Ti5Pt2C3 (R-3m)
functional: r2SCAN meta-GGA
bulk modulus: 217 GPa

Nb4AuAl (Cmmm)
functional: r2SCAN meta-GGA
bulk modulus: 168 GPa

Heusler PrAg2In
functional: r2SCAN meta-GGA
bulk modulus: 77 GPa

La2IrO5 (I4/m, #87)
functional: r2SCAN meta-GGA
bulk modulus: 135 GPa

LaNiAg (Cmcm, #63)
functional: r2SCAN meta-GGA
bulk modulus: 68 GPa

La3YPt8 (R3m, #160)
functional: r2SCAN meta-GGA
bulk modulus: 162 GPa

ScAu4 (I4/m, #87)
functional: r2SCAN meta-GGA
bulk modulus: 144 GPa

NdPt2 (Fd-3m, #227)
functional: r2SCAN meta-GGA
bulk modulus: 168 GPa